First-principles data

- Sn₂Mn₃ZnCa₂O₁₂ (space group No. 86): r2SCAN+U formation energy per atom -2.20 eV atom⁻¹
- Ni₄Co₃Hf₂ (space group No. 12): DFT-r2SCAN formation energy per atom -0.35 eV atom⁻¹
- Ga₂Cd₂Se₅ (space group No. 4): r2SCAN+rVV10 formation energy per atom -0.73 eV atom⁻¹
- Ga₂Cd₃S₆ (space group No. 146): r2SCAN+rVV10 formation energy per atom -0.77 eV atom⁻¹